Simulation summary

[r2SCAN+rVV10] KNaGa2Br8 [R-3]: atomic volume = 31.1 A^3/atom
[DFT (r2SCAN)] Rb₂NdPuO₆ [Fm3̄m]: ΔHf = -2.66 eV/atom
[r2SCAN shifted to the HSE06 gap] NaNbSeS [P63mc]: zero-frequency electronic refractive index = 3.31, ion-clamped dielectric constant = 11.0, optical constant n at 589 nm = 4.27, long-wavelength birefringence = 0.846, birefringence at a wavelength of 589 nm = 1.445, absorption threshold for vertical transitions at α = 1 μm⁻¹ = 1.65 eV
[DFT (r2SCAN)] Na₆OCl₄ [R3̄c]: average volume of sodium atoms by Bader partitioning = 9.5 Å3, average volume of oxygen atoms by Bader partitioning = 19.4 Å3, average volume of chlorine atoms by Bader partitioning = 37.9 Å3
[r2SCAN+rVV10] Na₂CdSnBr₆ [R3]: VB1–VB2 splitting = 1.15 eV
[r2SCAN+U] CaMo₂O₂(PO₄)₂ [C2/c]: largest magnetic moment from the spin density integrated over an atomic sphere = 1.52 Bohr magnetons, avg. spin splitting (VBM − 1 eV to VBM) = 0.435 eV, average spin splitting in the lowest 1 eV of unoccupied states = 0.16 eV
[DFT (r2SCAN)] PtCu₄Zn₅ [P4/mmm]: stiffness coefficient c11 = 165 GPa, stiffness coefficient c12 = 136 GPa, stiffness coefficient c13 = 139 GPa, stiffness coefficient c33 = 152 GPa, stiffness coefficient c44 = 99.1 GPa, stiffness coefficient c66 = 91.1 GPa
[DFT (r2SCAN)] Sc₂CS [P6₃/mmc]: onset of interband transitions = 0.76 eV, solar absorptance of an opaque sample = 63 %, T_vis of a 10 nm film = 35 %, width of the hyperbolic region = 0.00 eV, avg. Im ε_inter for λ from 800 to 2500 nm = 3.8